Computed values

Compound; Symmetry; Method; Result
HfSi2N4; Pnma; r²SCAN; heat of formation -1.43 eV atom⁻¹
LuCo; I4_1/amd, no. 141; r²SCAN; "modulus of rigidity 35 GPa; Young's modulus E 91 GPa"
(001)-oriented Mo5Mn6Si8 surface; Pnma, no. 62; r²SCAN; surface energy γ 2.09 J m-2
AlRhZrO5; P6_3mc, no. 186; r²SCAN; net magnetization 0.00 μ_B/atom